GGA-PBE predicts that the (010) surface of LiAuAsCl (Pmmn) (9.5 Å film) (remark: doubtful: it includes the strain energy of another functional's geometry) has a surface formation energy of 0.39 J/m2.

r²SCAN predicts that the (010) surface plane of Ti4CN3 (C2/m) (4.5 Å thick layer) (remark: doubtful: it includes the strain energy of another functional's geometry) has a surface formation energy of 3.35 J/m2.

r²SCAN predicts that the (010) surface of ScTaO4 (C2/c) (16.2 Å film) has a surface formation energy of 1.29 J/m2.

PET-MAD-S 1.6 (machine-learned potential) predicts that the (100) surface plane of AlGa4P5 (Imm2) (3.9 Å thick layer) has a surface formation energy of 0.74 J/m2.

PET-OMat-S (machine-learned potential) gives the (010) surface plane of PtGe2 (platinum digermanide) (Pnnm) (9.4 Å thick layer) a surface formation energy of 0.92 J/m2.

r2SCAN+rVV10 gives the (110) surface plane of Pb5S2Se3 (C2/m) (4.1 Å thick layer) (remark: doubtful: it includes the strain energy of another functional's geometry) a surface formation energy of 0.54 J/m2.

GGA-PBEsol predicts that the (100) surface of RuSe2 (Pnnm) (9.8 Å film) (remark: doubtful: it includes the strain energy of another functional's geometry) has a surface formation energy of 1.74 J/m2.

PET-OMat-S (machine-learned potential) gives the (110) surface of TiHfCN (P4/mmm) (8.9 Å film) a surface formation energy of 1.31 J/m2.

PBEsol+D3(BJ) predicts that the (11-20) surface plane of AgLaF4 (R-3m) (8.3 Å thick layer) has a surface formation energy of 0.76 J/m2.

DFT-LDA gives the (100) surface of Te8Se (C2) (7.4 Å film) (remark: doubtful: it includes the strain energy of another functional's geometry) a surface formation energy of 0.28 J/m2.

GGA-PBEsol predicts that the (11-20) surface of RuCo (R-3m) (6.5 Å film) (remark: not the ground state) has a surface formation energy of 2.98 J/m2.

GGA-PBE predicts that the (11-20) surface plane of AgHF2 (silver hydrogen fluoride) (R-3m) (7.4 Å thick layer) (remark: doubtful: it includes the strain energy of another functional's geometry) has a surface formation energy of 0.15 J/m2.

revPBE+D3 gives the (110) surface plane of rock-salt sodium hydride (3.4 Å thick layer) (remark: doubtful: it includes the strain energy of another functional's geometry) a surface formation energy of 0.70 J/m2.

GGA-PBE gives the (101) surface plane of β-molybdenum digermanide (I4/mmm) (12.4 Å thick layer) a surface formation energy of 1.52 J/m2.

PET-OMat-S (machine-learned potential) predicts that the (110) surface of Ni3Cd2Sn2 (C2/m) (3.9 Å film) has a surface formation energy of 0.99 J/m2.

GGA-PBEsol gives the (100) surface plane of Sn8AuPt (C222) (6.4 Å thick layer) (remark: doubtful: the cells may differ in a second way, such as a distortion that only some of them made, so their differences needn't come from the stated change) a surface formation energy of 0.56 J/m2.